Simulation summary

When atomic F adsorbed on Al/Ir-terminated IrAl(110) precovered with 11.7 F per nm² (1.02 nm² cell) is calculated with rev-vdW-DF2 (remark: the surface itself rearranges; the layer rearranges into a lower form than its reference; an adsorbed state may be short-lived; the layer has a lower arrangement that the search missed; may include a further rebuilding of the surface), the shortest F–Al bond length between adsorbate and surface is 1.83 angstrom.